We ran SCAN on cubic AgBr6InRb2 [Fm-3m, cubic] (remark: doubtful: it includes the strain energy of another functional's geometry) and found that its ΔE_f is -1.40 eV/atom.
When a freestanding sheet of monoclinic SSe7W4 [Cm, monoclinic] (1L nanosheet) is calculated with SevenNet-l3i5+D3(BJ) (machine-learned potential), the ΔE_f is -0.52 eV/atom.